Simulation summary

r²SCAN+D4 gives Yb substituting for Si (site 2 of 2) in moganite (SiO2) (C2/c) (1 in 12) a calculated width of the largest electronic gap close to E$_{F}$ of 5.256 eV and a calculated energy separation between the highest filled and lowest empty states of 0.362 eV. Experimentally, undoped SiO2 (phase not stated) has a band gap of 9.0 eV (indirect). r²SCAN gives PdLiH (P4/mmm, No. 123) a N(E) within ~0.2 eV of E$_{F}$ of 0.137 states/eV per atom. r²SCAN predicts that Zn$_{5}$Pt$_{5}$La$_{2}$ (Pmmm, No. 47) has a lattice parameter a of 4.269 angstrom, a cell length b of 5.362 angstrom and a unit-cell edge length c of 9.526 angstrom. rVV10 predicts that a 2D form of ZnPbSeTe (P3m1, No. 156) (number of layers: 3) (remark: doubtful: the gap is so narrow that the bands may be inverted) has a m$_{e}$* of 0.21 mₑ. PBEsol gives Cu$_{2}$AgPS$_{4}$ (Pmn2$_{1}$, No. 31) an onset energy of strong light absorption (abs. coeff. 10/μm) of 2.059 eV, a R(589 nm) of 33.92 %, a refractive index at 589 nm of 3.715, an extinction coefficient k at 589 nm of 0.506, a refractive index at 193 nm of 2.288 and an extinction coefficient k at 193 nm of 1.679. r²SCAN+D3(BJ) predicts that ZnRh$_{2}$Y$_{2}$ (010) (Immm, No. 71) (film 11.6 angstroms in thickness) has a specific surface energy of 1.80 J m-2. PBEsol predicts that the (11-20) surface of SrMgZn (P-6m2) (7.2 Å film) has a specific surface energy of 0.70 J m-2. r²SCAN predicts that CrCsTe$_{2}$ (C2/m, No. 12) has a lattice parameter a of 7.292 angstrom, a cell length b of 4.209 angstrom, a unit-cell edge length c of 8.940 angstrom, a crystal density of 5.535 g/cm³, an average nearest-neighbor distance of 3.053 angstrom and a mean interatomic distance between cesium and its 12 nearest neighbouring atoms of 3.991 angstrom.